{"formula": "Zr2Na5F13", "sg": "C2/m, no. 12", "xc": "r2SCAN0", "computed direct gap E_g^dir [eV]": 9.98, "ρ_calc [g/cm3]": 3.47, "decomposition energy (negative if stable) [meV per atom]": -14}
{"formula": "Zr2Al", "sg": "I4/mmm", "xc": "r2SCAN", "remark": "the magnetic order is undecided", "maximum on-site magnetic moment [μ_B]": 0.22, "μ_0M [T]": 0.08, "modulus of the electron spin polarization P(E_F) [%]": 34, "energy of the lowest non-ferromagnetic order relative to the ferromagnetic state [meV per magnetic atom]": 3}
{"formula": "Nb2CuAcO7", "sg": "Amm2, no. 38", "xc": "r2SCAN", "ρ_calc [g/cm3]": 5.96, "decomposition energy (negative if stable) [meV per atom]": 93, "cohesive energy per atom [eV atom⁻¹]": 6.40}
{"formula": "WTiEu2O6", "sg": "Fm-3m, no. 225", "xc": "r2SCAN", "E_form [eV atom⁻¹]": -3.0}
{"formula": "NiCoC2N4", "sg": "P-6m2, no. 187", "xc": "r2SCAN+rVV10", "E_form [eV atom⁻¹]": 0.0}
{"formula": "NiLu", "sg": "Cmcm, no. 63", "case": "(111) facet, treated as non-magnetic", "xc": "r2SCAN", "E_surf [J m-2]": 1.4}
{"formula": "ZrMnHgF6", "sg": "F-43m, no. 216", "xc": "r2SCAN+U", "ρ_calc [g/cm3]": 5.09, "decomposition energy (negative if stable) [meV per atom]": 139}
{"formula": "CdBiO2I", "sg": "Amm2, no. 38", "xc": "an optimally tuned hybrid (PBE-based, with a spin-orbit correction)", "computed E_g,dir − E_g,fund (OT hybrid functional) [eV]": 0.13}
{"formula": "NbIBr3", "sg": "C2/m, no. 12", "xc": "r2SCAN", "computed direct gap E_g^dir [eV]": 0.15}
{"formula": "ReMnSr2O6 double perovskite", "xc": "r2SCAN+rVV10", "maximum on-site magnetic moment [μ_B]": 3.77, "μ_0M [T]": 0.33, "modulus of the electron spin polarization P(E_F) [%]": 19, "energy of the lowest non-ferromagnetic order relative to the ferromagnetic state [meV per magnetic atom]": 52, "experiment": "saturation moment per atom = 0.28 μB (double perovskite, 4.2 K, at 5 T)"}
{"formula": "CeRu4B4", "sg": "P42/n", "xc": "r2SCAN", "maximum on-site magnetic moment [μ_B]": 0.53, "μ_0M [T]": 0.00, "modulus of the electron spin polarization P(E_F) [%]": 0.0, "energy of the lowest non-ferromagnetic order relative to the ferromagnetic state [meV per magnetic atom]": -5}
{"formula": "CuSrF5", "sg": "C2/c, no. 15", "xc": "r2SCAN", "E_form [eV atom⁻¹]": -2.8}